| crystal | symmetry | system | theory | lowest zone-centre optic mode frequency (negative when imaginary) [cm-1] |
|---|---|---|---|---|
| Na2NiO2 | Immm | - | PET-MAD-S 1.6 (machine-learned potential) | 144.4 |
| orthorhombic MoAg intermetallic | Cmmm | - | GGA-PBE | 63.46 |
| PbPtS4 | P-3m1 | - | optB88-vdW | 28.40 |
| monoclinic silicon | C2/m | uniaxial [100] strain of +3.6% | Tersoff (force field) | 98.66 |
| trigonal ZrTiS2Se2 | P3m1 | -2% (0001) biaxial strain | PBE+D3(BJ) | 36.97 |
| rhombohedral lanthanum gallate | R-3c | +2.4% (0001) biaxial strain | GGA-PBE | 54.61 |
| tetragonal ScTa intermetallic | P4/mmm | - | GGA-PBE | 42.33 |
| rutile stannic oxide | - | uniaxial [001] strain of -1.5% | rigid-ion Morse (force field) | 170.2 |